DyVO4 (I41/amd) was studied in the RPA on two polymorphs, where its random phase approximation correction to the energy above the starting structure equals 0.0 meV per atom and its E_RPA − E_RPA(start) equals 0.0 meV per atom. Within the RPA on two polymorphs, andalusite (Al2SiO5) is found to have a random phase approximation correction to the energy above the starting structure of 0.0 meV per atom, an E_RPA − E_RPA(start) of 0.0 meV per atom and a decrease in energy relative to the starting polymorph on applying the RPA of 0.0 meV per atom. calcio-olivine (Ca2SiO4) was studied in the RPA on two polymorphs, where its random phase approximation correction to the energy above the starting structure equals 0.0 meV per atom, its E_RPA − E_RPA(start) equals 0.0 meV per atom and its decrease in energy relative to the starting polymorph on applying the RPA equals 0.0 meV per atom. Within the RPA on two polymorphs, wurtzite ZnO (P63mc) is found to have a random phase approximation correction to the energy above the starting structure of 0.0 meV per atom and an E_RPA − E_RPA(start) of 0.0 meV per atom. Within the RPA on two polymorphs, triclinic RbNbO3 is found to have a random phase approximation correction to the energy above the starting structure of 0.0 meV per atom and an E_RPA − E_RPA(start) of 0.0 meV per atom. Within the RPA on two polymorphs, rhombohedral BiAlO3 (R3c) is found to have a random phase approximation correction to the energy above the starting structure of 0.0 meV per atom and an E_RPA − E_RPA(start) of 0.0 meV per atom.